First-principles data

According to a mean-field microkinetic model on RPBE//rev-vdW-DF2 (worse than guessing on published processes), thermal ALD of NbSi$_{2}$ on Si-terminated NbSi$_{2}$(10$\bar{1}$2) using NbI$_{5}$ and then SiH$_{2}$I$_{2}$ (doses: 10 Pa for 2 s then 100 Pa for 10 s, with 5 s purges) (remark: this model missed its lab check; saturation is unsure, as dense layers rebuild the surface; etching; that may be false, as this functional puts deposition too far uphill; the amount may depend on the film's assumed reach) has a net areal density of Nb atoms added per cycle at 100 °C of -2.7 atoms/nm², a net areal density of Si atoms added per cycle at 100 °C of -5.4 atoms/nm², a net areal density of Nb atoms added per cycle at 200 °C of -5.0 atoms/nm², a net areal density of Si atoms added per cycle at 200 °C of -10 atoms/nm², a net areal density of Nb atoms added per cycle at 300 °C of -5.0 atoms/nm² and a net areal density of Si atoms added per cycle at 300 °C of -10 atoms/nm².